Calculated properties

strontium niobium oxide (SrNb8O14) (Pbam), temperature: 600, bands: hse06, carriers: electrons, doping: 19 by strained cells' levels (r²SCAN, without spin-orbit coupling) → electron deformation potential 1.4 eV
lithium neptunium antimonide (LiNpSb2) (P4/nmm) by DFT (r2SCAN) → mean atomic volume 25.4 A^3/atom
intermetallic Ti6TlBi(100) surface (Pm-3) by DFT (r2SCAN) → surface energy 1.51 J m⁻²
La2S3 (Pnma) by DFT (r2SCAN) → ε_elec from r2SCAN 6.89 [experiment: La2S3 (γ, Th3P4-defect structure, I-43d): electronic permittivity 7]
ordered Mg0.75Hg0.25Te (I-42m) by DD-r²SCANH with spin-orbit coupling → computed VBM–CBM gap 2.49 eV
barium aluminum oxide (BaAl4O7) (C2/c), (110) surface by DFT (r2SCAN) → surface energy 1.42 J m⁻²
indium gallium nitride (InGa2N3) (Cmc2_1) by hybrid DFT (HSE06) → HSE06 maximum zone-center phonon frequency without the non-analytical term correction 680 cm⁻¹, band strength A of the most intense infrared absorption with the HSE06 hybrid functional 1709 km/mol per formula unit, total IR intensity per unit volume (HSE06) 75.19 km/mol per Å³, relative contribution of the most intense peak to the total infrared intensity at the HSE06 level 30 %
copper manganese oxide (Cu7Mn11O24) (P1) by r²SCAN+U → K0 161 GPa